* tetragonal Ta2B (211)/rhombohedral NaScO2 (10-11): r2SCAN+rVV10 shortest film–substrate distance 2.03 Å, interface dipole barrier 3.14 eV
* hexagonal V2AlC (0001)/hexagonal WSe2 (0001): r2SCAN+rVV10 shortest film–substrate distance 2.43 Å, interface dipole barrier 0.73 eV